## Mg4Te3Se in P-4m2
Boltzmann equation in r2SCAN+rVV10 results
ratio of the best direction's lattice thermal conductivity to the worst's at 300 K by the Boltzmann equation in r2SCAN: 1.24
lattice thermal conductivity in its worst direction at 300 K by the Boltzmann equation in r2SCAN: 8.70 W/(m K)
mean width of the phonons, as a share of their frequency, in r2SCAN with dispersion forces at 300 K: 0.8 %
mean lattice thermal conductivity at 300 K by the Boltzmann equation in r2SCAN: 10.09 W/(m K)

## InLiK2F6 in Fm-3m, No. 225
DD-r2SCANH with spin-orbit coupling results
excess of the least direct gap over the band gap by DD-r2SCANH: 0.00 eV